Relaxed structures from a DFT study of SiH3 adsorbed on Ru(0001) precovered with 3.1 Me-amd per nm²

They can include metastable forms and reference structures, such as a clean host or a free molecule. Learned potentials proposed many of the starting structures, and made any amorphous part.

A slab (C20H48N10Ru100Si), relaxed in rev-vdW-DF2 with the first 50 atoms held:
179
Lattice="13.5531 0 0 -6.7765 11.7373 0 0 0 25" pbc="T T F"
Ru 0 1.565 6
Ru 2.711 1.565 6
Ru 5.421 1.565 6
Ru 8.132 1.565 6
Ru 10.842 1.565 6
Ru -1.355 3.912 6
Ru 1.355 3.912 6
Ru 4.066 3.912 6
Ru 6.777 3.912 6
Ru 9.487 3.912 6
Ru -2.711 6.26 6
Ru 0 6.26 6
Ru 2.711 6.26 6
Ru 5.421 6.26 6
Ru 8.132 6.26 6
Ru -4.066 8.607 6
Ru -1.355 8.607 6
Ru 1.355 8.607 6
Ru 4.066 8.607 6
Ru 6.776 8.607 6
Ru -5.421 10.955 6
Ru -2.711 10.955 6
Ru 0 10.955 6
Ru 2.711 10.955 6
Ru 5.421 10.955 6
Ru 1.355 0.782 8.138
Ru 4.066 0.782 8.138
Ru 6.777 0.782 8.138
Ru 9.487 0.782 8.138
Ru 12.198 0.782 8.138
Ru 0 3.13 8.138
Ru 2.711 3.13 8.138
Ru 5.421 3.13 8.138
Ru 8.132 3.13 8.138
Ru 10.843 3.13 8.138
Ru -1.355 5.477 8.138
Ru 1.355 5.477 8.138
Ru 4.066 5.477 8.138
Ru 6.777 5.477 8.138
Ru 9.487 5.477 8.138
Ru -2.711 7.825 8.138
Ru 0 7.825 8.138
Ru 2.711 7.825 8.138
Ru 5.421 7.825 8.138
Ru 8.132 7.825 8.138
Ru -4.066 10.172 8.138
Ru -1.355 10.172 8.138
Ru 1.355 10.172 8.138
Ru 4.066 10.172 8.138
Ru 6.777 10.172 8.138
Ru 5.415 10.975 10.245
Ru 0.011 1.567 10.268
Ru 2.711 1.563 10.293
Ru 5.421 1.564 10.278
Ru 8.12 1.562 10.283
Ru 10.825 1.565 10.253
Ru -1.353 3.899 10.289
Ru 1.354 3.907 10.271
Ru 4.069 3.91 10.28
Ru 6.777 3.912 10.282
Ru 9.49 3.905 10.266
Ru -2.694 6.27 10.276
Ru -0.01 6.256 10.27
Ru 2.709 6.26 10.263
Ru 5.426 6.258 10.28
Ru 8.123 6.269 10.258
Ru -4.059 8.607 10.271
Ru -1.355 8.583 10.284
Ru 1.353 8.604 10.272
Ru 4.083 8.594 10.282
Ru 6.766 8.603 10.278
Ru 2.708 10.946 10.278
Ru -5.41 10.964 10.278
Ru -2.727 10.96 10.265
Ru 0.02 10.953 10.261
Ru 12.176 0.832 12.315
Ru 2.727 3.131 12.31
Ru -1.345 5.451 12.315
Ru 1.337 5.473 12.29
Ru 6.808 5.477 12.311
Ru 9.48 5.505 12.289
Ru 2.681 7.811 12.304
Ru 8.151 7.816 12.306
Ru -4.061 10.161 12.314
Ru -1.349 10.156 12.271
Ru 1.347 10.155 12.309
Ru 6.731 0.747 12.354
Ru 1.368 0.799 12.413
Ru 4.113 0.78 12.369
Ru 9.437 0.756 12.398
Ru 0.018 3.121 12.41
Ru 5.455 3.12 12.395
Ru 10.807 3.136 12.361
Ru 8.203 3.158 12.36
Ru 4.043 5.486 12.366
Ru 5.44 7.746 12.43
Ru -2.694 7.819 12.431
Ru 0.005 7.811 12.414
Ru 4.023 10.118 12.396
Ru 6.835 10.146 12.363
H 4.07 9.893 14.088
H 6.926 10.158 14.058
Si 5.427 11.09 14.073
N 5.388 0.608 14.222
N 9.446 3.212 14.246
H 9.056 5.303 14.289
H -1.781 10.239 14.25
N 3.827 5.702 14.43
N 9.269 0.92 14.503
N 1.351 1.014 14.514
N 5.663 2.896 14.487
N 0.127 2.991 14.507
N 5.45 7.345 14.529
N -2.461 7.782 14.53
N -0.136 7.829 14.514
H -0.825 4.851 14.638
H 1.946 7.653 14.619
H -4.19 11.075 14.608
H 3.03 3.784 14.671
H 6.318 4.87 14.702
H 9.045 7.468 14.684
H 1.837 5.094 14.823
H 7.247 8.347 14.833
H 1.86 10.69 14.752
C 9.505 4.505 14.936
C -1.401 11.054 14.917
C 5.567 1.702 15.033
C 9.435 2.103 15.053
C 2.879 4.811 15.066
C 4.496 6.617 15.129
C 0.721 1.996 15.172
H 10.525 4.816 15.204
C -1.293 7.841 15.184
C -0.532 4.017 15.301
C 6.106 3.995 15.336
C -3.676 7.777 15.332
C 1.093 7.821 15.297
H -0.406 10.758 15.282
C -4.743 11.733 15.299
C 6.403 7.986 15.427
C 2.246 11.516 15.372
H 5.456 11.135 15.588
H -3.928 8.782 15.725
H -1.447 3.631 15.785
H 8.867 4.54 15.836
H 1.279 8.782 15.815
H -2.119 11.027 15.756
H 7.033 3.731 15.868
H -5.444 11.091 15.868
H 3.162 11.148 15.869
H 2.764 0.433 16.005
H 5.984 8.862 15.957
H 5.346 4.283 16.081
H 0.12 4.438 16.091
H 1.099 7.013 16.052
H 8.279 0.012 16.154
H 2.985 4.756 16.165
H -3.63 7.071 16.183
H 6.79 7.278 16.185
C 5.641 1.498 16.527
C 9.625 2.229 16.548
C 4.224 6.847 16.602
C 0.665 1.993 16.686
C -1.291 7.937 16.698
H 6.422 0.772 16.8
H 10.222 3.111 16.805
H 4.327 7.915 16.838
H 4.688 1.086 16.898
H 10.136 1.342 16.946
H 3.212 6.54 16.883
H -0.351 2.23 17.035
H 0.944 1.026 17.111
H 8.66 2.321 17.077
H 5.83 2.429 17.067
H 1.339 2.758 17.11
H -0.38 8.416 17.071
H -2.148 8.518 17.061
H 4.936 6.303 17.246
H -1.353 6.936 17.162

A slab (C20H48N10Ru100Si), relaxed in rev-vdW-DF2 with the first 50 atoms held:
179
Lattice="13.5531 0 0 -6.7765 11.7373 0 0 0 25" pbc="T T F"
Ru 0 1.565 6
Ru 2.711 1.565 6
Ru 5.421 1.565 6
Ru 8.132 1.565 6
Ru 10.842 1.565 6
Ru -1.355 3.912 6
Ru 1.355 3.912 6
Ru 4.066 3.912 6
Ru 6.777 3.912 6
Ru 9.487 3.912 6
Ru -2.711 6.26 6
Ru 0 6.26 6
Ru 2.711 6.26 6
Ru 5.421 6.26 6
Ru 8.132 6.26 6
Ru -4.066 8.607 6
Ru -1.355 8.607 6
Ru 1.355 8.607 6
Ru 4.066 8.607 6
Ru 6.776 8.607 6
Ru -5.421 10.955 6
Ru -2.711 10.955 6
Ru 0 10.955 6
Ru 2.711 10.955 6
Ru 5.421 10.955 6
Ru 1.355 0.782 8.138
Ru 4.066 0.782 8.138
Ru 6.777 0.782 8.138
Ru 9.487 0.782 8.138
Ru 12.198 0.782 8.138
Ru 0 3.13 8.138
Ru 2.711 3.13 8.138
Ru 5.421 3.13 8.138
Ru 8.132 3.13 8.138
Ru 10.843 3.13 8.138
Ru -1.355 5.477 8.138
Ru 1.355 5.477 8.138
Ru 4.066 5.477 8.138
Ru 6.777 5.477 8.138
Ru 9.487 5.477 8.138
Ru -2.711 7.825 8.138
Ru 0 7.825 8.138
Ru 2.711 7.825 8.138
Ru 5.421 7.825 8.138
Ru 8.132 7.825 8.138
Ru -4.066 10.172 8.138
Ru -1.355 10.172 8.138
Ru 1.355 10.172 8.138
Ru 4.066 10.172 8.138
Ru 6.777 10.172 8.138
Ru 5.415 10.975 10.244
Ru 0.011 1.567 10.268
Ru 2.711 1.563 10.293
Ru 5.421 1.564 10.278
Ru 8.12 1.562 10.283
Ru 10.825 1.565 10.253
Ru -1.353 3.899 10.289
Ru 1.354 3.907 10.271
Ru 4.069 3.91 10.28
Ru 6.777 3.912 10.282
Ru 9.49 3.905 10.265
Ru -2.694 6.27 10.276
Ru -0.01 6.256 10.27
Ru 2.709 6.26 10.263
Ru 5.426 6.258 10.28
Ru 8.123 6.269 10.258
Ru -4.059 8.607 10.27
Ru -1.355 8.583 10.284
Ru 1.353 8.604 10.272
Ru 4.083 8.594 10.282
Ru 6.766 8.603 10.278
Ru 2.708 10.946 10.278
Ru -5.41 10.964 10.278
Ru -2.727 10.96 10.265
Ru 0.02 10.953 10.261
Ru 12.176 0.832 12.314
Ru 2.727 3.13 12.31
Ru -1.345 5.45 12.315
Ru 1.337 5.473 12.29
Ru 6.808 5.477 12.311
Ru 9.48 5.505 12.289
Ru 2.681 7.811 12.304
Ru 8.151 7.816 12.306
Ru -4.061 10.161 12.314
Ru -1.349 10.156 12.272
Ru 1.347 10.155 12.309
Ru 6.731 0.747 12.354
Ru 1.368 0.799 12.413
Ru 4.113 0.78 12.369
Ru 9.437 0.756 12.398
Ru 0.018 3.121 12.41
Ru 5.455 3.12 12.395
Ru 10.807 3.136 12.361
Ru 8.203 3.157 12.36
Ru 4.043 5.485 12.366
Ru 5.44 7.746 12.431
Ru -2.694 7.819 12.43
Ru 0.005 7.811 12.414
Ru 4.023 10.118 12.396
Ru 6.835 10.146 12.363
H 4.069 9.893 14.088
H 6.927 10.157 14.058
Si 5.427 11.089 14.072
N 5.39 0.608 14.222
N 9.449 3.213 14.245
H 9.053 5.302 14.288
H -1.781 10.239 14.251
N 3.829 5.698 14.43
N 9.271 0.92 14.503
N 1.348 1.012 14.514
N 5.665 2.896 14.487
N 0.127 2.99 14.508
N 5.449 7.344 14.529
N -2.462 7.781 14.529
N -0.137 7.828 14.514
H -0.804 4.861 14.64
H 1.945 7.65 14.618
H -4.18 11.082 14.611
H 3.031 3.78 14.668
H 6.322 4.87 14.701
H 9.044 7.469 14.684
H 1.839 5.09 14.826
H 7.244 8.348 14.835
H 1.861 10.691 14.755
C 9.508 4.507 14.934
C -1.4 11.054 14.918
C 5.569 1.702 15.033
C 9.438 2.103 15.053
C 2.882 4.806 15.066
C 4.496 6.614 15.129
C 0.716 1.991 15.172
H 10.528 4.82 15.196
C -1.294 7.839 15.184
C -0.526 4.02 15.302
C 6.11 3.995 15.335
C -3.678 7.777 15.331
C 1.092 7.818 15.297
H -0.405 10.758 15.283
C -4.745 11.733 15.3
C 6.4 7.987 15.428
C 2.248 11.517 15.373
H 5.456 11.134 15.588
H -3.928 8.783 15.724
H -1.449 3.644 15.777
H 8.874 4.541 15.837
H 1.279 8.778 15.816
H -2.118 11.029 15.756
H 7.038 3.731 15.866
H -5.446 11.082 15.859
H 3.164 11.149 15.87
H 2.752 0.435 16.015
H 5.979 8.863 15.957
H 5.352 4.283 16.081
H 0.125 4.43 16.098
H 1.098 7.009 16.05
H 8.281 0.015 16.155
H 2.99 4.747 16.164
H -3.631 7.073 16.183
H 6.787 7.279 16.187
C 5.643 1.498 16.527
C 9.633 2.229 16.547
C 4.222 6.843 16.602
C 0.652 1.978 16.686
C -1.294 7.934 16.698
H 6.421 0.769 16.8
H 10.228 3.112 16.803
H 4.324 7.912 16.839
H 4.688 1.091 16.898
H 10.149 1.344 16.942
H 3.211 6.534 16.883
H -0.348 2.268 17.035
H 0.873 0.99 17.099
H 8.669 2.316 17.079
H 5.837 2.429 17.066
H 1.37 2.696 17.12
H -0.378 8.401 17.074
H -2.145 8.525 17.059
H 4.935 6.3 17.246
H -1.37 6.933 17.16

A slab (C20H48N10Ru100Si), relaxed in rev-vdW-DF2 with the first 50 atoms held:
179
Lattice="13.5531 0 0 -6.7765 11.7373 0 0 0 25" pbc="T T F"
Ru 0 1.565 6
Ru 2.711 1.565 6
Ru 5.421 1.565 6
Ru 8.132 1.565 6
Ru 10.842 1.565 6
Ru -1.355 3.912 6
Ru 1.355 3.912 6
Ru 4.066 3.912 6
Ru 6.777 3.912 6
Ru 9.487 3.912 6
Ru -2.711 6.26 6
Ru 0 6.26 6
Ru 2.711 6.26 6
Ru 5.421 6.26 6
Ru 8.132 6.26 6
Ru -4.066 8.607 6
Ru -1.355 8.607 6
Ru 1.355 8.607 6
Ru 4.066 8.607 6
Ru 6.776 8.607 6
Ru -5.421 10.955 6
Ru -2.711 10.955 6
Ru 0 10.955 6
Ru 2.711 10.955 6
Ru 5.421 10.955 6
Ru 1.355 0.782 8.138
Ru 4.066 0.782 8.138
Ru 6.777 0.782 8.138
Ru 9.487 0.782 8.138
Ru 12.198 0.782 8.138
Ru 0 3.13 8.138
Ru 2.711 3.13 8.138
Ru 5.421 3.13 8.138
Ru 8.132 3.13 8.138
Ru 10.843 3.13 8.138
Ru -1.355 5.477 8.138
Ru 1.355 5.477 8.138
Ru 4.066 5.477 8.138
Ru 6.777 5.477 8.138
Ru 9.487 5.477 8.138
Ru -2.711 7.825 8.138
Ru 0 7.825 8.138
Ru 2.711 7.825 8.138
Ru 5.421 7.825 8.138
Ru 8.132 7.825 8.138
Ru -4.066 10.172 8.138
Ru -1.355 10.172 8.138
Ru 1.355 10.172 8.138
Ru 4.066 10.172 8.138
Ru 6.777 10.172 8.138
Ru 10.833 1.561 10.241
Ru 5.42 10.971 10.244
Ru 0.013 1.562 10.273
Ru 2.713 1.56 10.296
Ru 5.428 1.562 10.307
Ru 8.125 1.569 10.273
Ru -1.353 3.906 10.27
Ru 1.355 3.905 10.271
Ru 4.075 3.906 10.292
Ru 6.767 3.912 10.288
Ru 9.488 3.919 10.258
Ru -2.705 6.273 10.276
Ru -0.006 6.261 10.264
Ru 2.71 6.257 10.263
Ru 5.425 6.258 10.28
Ru 8.124 6.263 10.256
Ru -4.063 8.607 10.273
Ru -1.352 8.59 10.29
Ru 1.353 8.597 10.271
Ru 4.078 8.591 10.273
Ru 6.765 8.607 10.281
Ru -5.412 10.966 10.287
Ru -2.725 10.952 10.271
Ru -0.007 10.963 10.271
Ru 2.716 10.954 10.268
Ru 12.163 0.845 12.33
Ru 2.711 3.136 12.308
Ru 10.857 3.129 12.29
Ru -1.375 5.441 12.306
Ru 1.331 5.471 12.289
Ru 6.797 5.479 12.319
Ru 9.488 5.49 12.294
Ru 2.686 7.799 12.305
Ru 8.151 7.808 12.31
Ru 1.346 10.141 12.28
Ru -4.073 10.151 12.317
Ru -1.361 10.166 12.299
Ru 4.113 0.745 12.394
Ru 1.359 0.812 12.431
Ru 6.861 0.801 12.369
Ru 9.455 0.774 12.355
Ru -0.002 3.132 12.405
Ru 5.412 3.104 12.425
Ru 8.188 3.161 12.376
Ru 4.042 5.492 12.368
Ru 5.439 7.748 12.419
Ru -2.697 7.816 12.427
Ru 0.003 7.81 12.42
Ru 4.002 10.109 12.388
Ru 6.815 10.151 12.372
H 3.938 9.858 14.063
H 6.806 10.139 14.076
Si 5.332 11.078 14.076
N 8.286 0.752 14.245
H -1.144 10.434 14.328
N 4.676 0.592 14.405
N 8.545 3.05 14.443
N 3.754 5.81 14.418
H 1.109 10.413 14.37
N 1.224 1.061 14.544
N 5.337 2.813 14.538
N 0.031 3.062 14.499
N 5.479 7.34 14.513
N -2.462 7.716 14.522
N -0.14 7.847 14.52
H -1.242 4.727 14.567
H 1.73 5.231 14.607
H 1.948 7.792 14.647
H 8.56 5.115 14.666
H 9.073 7.249 14.656
H -4.744 10.891 14.736
H 2.921 3.919 14.764
H 6.15 4.719 14.811
H 7.311 8.289 14.782
H -2.837 10.396 14.914
C -1.918 10.996 14.935
C 8.654 1.856 14.983
C 2.734 4.982 15.021
C 1.474 11.245 15.013
C 5.041 1.659 15.134
C 4.487 6.672 15.121
C 0.65 2.092 15.179
C 8.963 4.232 15.189
H 10.061 4.332 15.217
C -1.303 7.808 15.182
C -0.681 4.077 15.265
C -3.672 7.581 15.322
C 1.077 7.863 15.32
C 5.781 3.884 15.421
C 6.474 7.94 15.394
H 2.459 10.939 15.401
C -5.04 11.725 15.387
H 5.303 11.091 15.593
H -0.01 4.736 15.849
H -3.991 8.542 15.774
H 0.753 11.305 15.85
H 1.199 8.792 15.907
H 6.094 8.82 15.948
H 2.617 0.294 15.974
H -1.419 3.63 15.959
H 1.12 7.013 16.023
H -1.491 10.97 15.953
H 6.597 3.549 16.08
H 4.968 4.256 16.067
H 2.672 5.056 16.121
H -3.57 6.832 16.129
H 6.861 7.209 16.13
H -5.81 11.339 16.082
H 10.147 0.989 16.243
H 8.571 4.249 16.221
C 9.265 1.644 16.346
C 5.091 1.571 16.647
C 4.256 6.915 16.598
C 0.68 2.134 16.694
C -1.308 7.865 16.698
H 9.595 2.582 16.801
H 4.366 7.985 16.82
H 3.258 6.609 16.922
H 4.575 0.682 17.024
H 8.572 1.145 17.042
H 6.126 1.559 17.028
H -0.132 1.518 17.118
H 1.626 1.737 17.083
H 4.603 2.452 17.088
H 0.56 3.153 17.076
H -1.267 6.852 17.135
H -2.214 8.351 17.078
H -0.444 8.42 17.082
H 4.994 6.377 17.216

A slab (C20H48N10Ru100Si), relaxed in rev-vdW-DF2 with the first 50 atoms held:
179
Lattice="13.5531 0 0 -6.7765 11.7373 0 0 0 25" pbc="T T F"
Ru 0 1.565 6
Ru 2.711 1.565 6
Ru 5.421 1.565 6
Ru 8.132 1.565 6
Ru 10.842 1.565 6
Ru -1.355 3.912 6
Ru 1.355 3.912 6
Ru 4.066 3.912 6
Ru 6.777 3.912 6
Ru 9.487 3.912 6
Ru -2.711 6.26 6
Ru 0 6.26 6
Ru 2.711 6.26 6
Ru 5.421 6.26 6
Ru 8.132 6.26 6
Ru -4.066 8.607 6
Ru -1.355 8.607 6
Ru 1.355 8.607 6
Ru 4.066 8.607 6
Ru 6.776 8.607 6
Ru -5.421 10.955 6
Ru -2.711 10.955 6
Ru 0 10.955 6
Ru 2.711 10.955 6
Ru 5.421 10.955 6
Ru 1.355 0.782 8.138
Ru 4.066 0.782 8.138
Ru 6.777 0.782 8.138
Ru 9.487 0.782 8.138
Ru 12.198 0.782 8.138
Ru 0 3.13 8.138
Ru 2.711 3.13 8.138
Ru 5.421 3.13 8.138
Ru 8.132 3.13 8.138
Ru 10.843 3.13 8.138
Ru -1.355 5.477 8.138
Ru 1.355 5.477 8.138
Ru 4.066 5.477 8.138
Ru 6.777 5.477 8.138
Ru 9.487 5.477 8.138
Ru -2.711 7.825 8.138
Ru 0 7.825 8.138
Ru 2.711 7.825 8.138
Ru 5.421 7.825 8.138
Ru 8.132 7.825 8.138
Ru -4.066 10.172 8.138
Ru -1.355 10.172 8.138
Ru 1.355 10.172 8.138
Ru 4.066 10.172 8.138
Ru 6.777 10.172 8.138
Ru -2.7 10.963 10.247
Ru -0.011 1.559 10.264
Ru 2.72 1.562 10.289
Ru 5.426 1.56 10.29
Ru 8.126 1.559 10.304
Ru 10.828 1.565 10.275
Ru -1.355 3.916 10.26
Ru 1.365 3.913 10.285
Ru 4.058 3.905 10.288
Ru 6.776 3.91 10.263
Ru 9.483 3.917 10.278
Ru -2.708 6.258 10.279
Ru 0.009 6.263 10.27
Ru 2.704 6.264 10.294
Ru 5.416 6.26 10.276
Ru 8.137 6.256 10.271
Ru -4.063 8.594 10.26
Ru -1.359 8.609 10.273
Ru 1.355 8.595 10.276
Ru 4.062 8.594 10.274
Ru 6.775 8.592 10.281
Ru -5.406 10.94 10.252
Ru 0.007 10.962 10.286
Ru 2.693 10.964 10.264
Ru 5.43 10.959 10.255
Ru 4.067 0.752 12.327
Ru 12.13 0.793 12.34
Ru -0.013 3.123 12.293
Ru 8.136 3.152 12.311
Ru -1.328 5.471 12.293
Ru 4.081 5.474 12.31
Ru 6.787 5.489 12.29
Ru -0.006 7.833 12.307
Ru 8.115 7.814 12.311
Ru -1.354 10.157 12.312
Ru 1.333 10.18 12.318
Ru 4.059 10.168 12.262
Ru 1.327 0.806 12.382
Ru 6.746 0.8 12.447
Ru 9.529 0.794 12.397
Ru 2.693 3.12 12.404
Ru 5.439 3.14 12.367
Ru 10.872 3.141 12.366
Ru 1.349 5.446 12.418
Ru 9.481 5.497 12.395
Ru -2.713 7.811 12.41
Ru 5.411 7.798 12.409
Ru 2.716 7.854 12.401
Ru -3.996 10.142 12.351
Ru 6.725 10.139 12.363
H 0.956 0.882 14.046
H 6.558 10.211 14.054
Si -5.343 10.867 14.093
N 10.91 0.733 14.244
H 3.997 10.356 14.33
N 11.199 3.023 14.434
N 5.648 3.217 14.431
N 6.476 1.06 14.535
N 2.505 3.153 14.499
H -1.716 5.017 14.526
N 1.315 5.155 14.521
N 9.402 5.713 14.488
N -2.821 7.62 14.506
N 5.209 7.773 14.523
N 2.922 8.192 14.466
H 1.861 9.998 14.461
H 8.384 3.887 14.596
H 4.312 4.819 14.585
H 0.137 6.861 14.649
H 3.633 1.386 14.656
H 7.265 7.419 14.686
H -1.441 9.166 14.679
H -0.074 10.76 14.825
H 6.002 5.25 14.887
H 0.887 8.597 14.934
C 11.193 1.839 15.005
C 1.887 9.031 15.031
C 4.158 11.223 15.001
C 6.188 2.224 15.136
C 5.252 4.462 15.054
C -3.588 6.734 15.149
C -1.727 4.115 15.162
C 1.875 4.125 15.168
C 4.058 7.997 15.158
C 3.032 2.053 15.296
C 8.683 4.714 15.264
C 0.656 6.172 15.33
C 6.418 7.697 15.336
C -2.195 8.667 15.305
H -0.686 3.858 15.406
C 0.019 11.68 15.412
H 5.129 11.043 15.492
H -2.917 9.445 15.618
H -5.383 10.868 15.609
H 2.223 1.441 15.736
H 7.767 5.117 15.725
H 3.347 11.182 15.749
H 6.659 8.675 15.795
H 1.055 11.73 15.802
H 1.375 6.744 15.937
H -0.115 5.763 16.006
H 3.679 2.4 16.119
H 9.297 4.271 16.07
H -2.26 4.383 16.091
H 5.051 4.376 16.138
H 6.356 6.95 16.148
H 2.052 9.319 16.084
H -1.683 8.265 16.201
H -0.675 11.608 16.269
H 12.606 1.237 16.513
C 11.587 1.663 16.451
C 6.498 2.379 16.612
C -3.811 6.906 16.637
C 1.822 4.034 16.681
C 4.044 8.004 16.674
H 7.454 1.89 16.848
H 6.581 3.43 16.905
H -4.022 7.959 16.872
H 10.914 0.969 16.971
H 11.585 2.612 16.995
H 1.409 3.064 16.999
H 8.906 6.303 17.003
H 2.839 4.097 17.104
H 1.226 4.826 17.137
H 4.561 7.109 17.052
H 3.026 7.988 17.076
H 4.573 8.877 17.093
H 5.728 1.908 17.246
H -2.913 6.622 17.213
